DFT results

Crystal & Symmetry & Case & Functional & Remark & Result \\
\hline
CrV$_8$ & I4/mmm & - & DFT-r2SCAN & - & volume 13 Å³ per atom \\
GaSb & P4$_2$/mnm & Sb-121 Mossbauer data & r2SCAN+rVV10 & - & isomer shift against InSb (Sb) 0.63 mm/s; quadrupole coupling (Sb) -0.65 mm/s; field gradient Vzz (Sb) 1.49 ×10²¹ V/m²; field gradient's asymmetry (Sb) 0.05 \\
YCu2P2 & P-3m1 & - & DFT-r2SCAN & - & unscreened plasma energy of free electrons 4.78 eV; least unscreened plasma energy over polarisations 4.62 eV; lowest plasmon 17.42 eV; sunlight absorbed by an opaque piece 54 %; daylight through a 10 nm film 50 %; width of hyperbolic range 0.00 eV \\
CsNaInI3 & P21/m & - & r2SCAN+rVV10 & - & calculated least direct gap 2.82 eV; calculated band gap with spin-orbit coupling 2.52 eV \\
Rb4KZn3F12 & Im-3m, No. 229 & - & DFT-HSE06 & - & sizes of the largest moments within atomic spheres (Zn) 0.11 μB \\
Au$_4$ScSi$_2$ & Cmmm & - & DFT-r2SCAN & metallic, and in good metals electrons carry most of the heat & bulk over shear modulus 5.88; longitudinal sound speed 3.61 km/s; transverse sound speed 1.34 km/s; mean sound speed 1.52 km/s; Debye temperature 174 K; minimum lattice thermal conductivity 0.52 W/(m K) \\
NiMn$_4$Ta$_5$ & P4/mmm & - & DFT-r2SCAN & - & calculated band gap with spin-orbit coupling 0.00 eV \\
Al$_3$Hf$_4$Y$_2$C$_3$ & C2/c & - & DFT-r2SCAN & - & mean Bader basin volume (Y) 15.8 Å³; mean Bader basin volume (Hf) 14.4 Å³; mean Bader basin volume (Al) 25.5 Å³; mean Bader basin volume (C) 15.2 Å³ \\
IrRh$_2$MnO$_8$ & Cmmm & - & r2SCAN+U & - & bulk modulus 257 GPa \\
Bi$_4$Hf & P4/mcc & - & r2SCAN+rVV10 & - & colour CIELAB (L*) 81; colour CIELAB (a*) 2; colour CIELAB (b*) 1; colour CIELAB (C*) 3 \\
CoCuSrF$_6$ & C2 & - & r2SCAN+U shifted to the HSE06 gap & - & refractive index at long wavelengths 1.47; electronic permittivity 2.17; refractive index at 589 nm 1.49; birefringence at long wavelengths 0.043; birefringence at 589 nm 0.048; Abbe number 52 \\
K2BaCeBr8 & Pmmm & - & r2SCAN+rVV10 & - & electron effective mass 18.00 electron masses \\